Computed values

crystal	symmetry	case	functional	remark	result
CGaTi3	Pm-3m	neutral C vacancy (V(C)), supercell of 40 atoms	DFT-r2SCAN	-	mean outward shift of the defect site's first shell of neighbours -0.054 Å; largest shift of a host atom 0.054 Å
LiO2	Pa-3	(001) surface, 9.6 Å film	DFT-HSE06	-	electron affinity 4.31 eV
Ga3LaN6Y2	C2	-	DFT-PBEsol	-	volume 14.0 Å³ per atom
In2NiTe4	I-4	neutral Ni on the In site (Ni(In)) (site 1 of 2), vs. pure elements, 35 atoms/cell	DFT-r2SCAN	-	formation energy 1.05 eV
CoIn2NiSb2(11-20) slab	R3m	4.3 Å thick	HSE12	-	density of states within about 0.2 eV of the Fermi level 0.265 states/eV per atom
CdHgOSe(100) slab	Pca2_1	13.4 Å thick	DFT-HSE06	-	electron affinity 4.93 eV
B2CoIrSc	I-4m2	neutral B vacancy (V(B)), vs. pure elements, 25 atoms/cell	OFR2	doubtful: it includes the strain energy of another functional's geometry	formation energy 2.51 eV
Mo3Si4WZr4	C2/m	-	DFT-PBEsol	-	density of states within about 0.4 eV of the Fermi level 0.559 states/eV per atom; energy of mixing from ZrMoSi and ZrWSi in the I4/mmm structure -0.225 meV/atom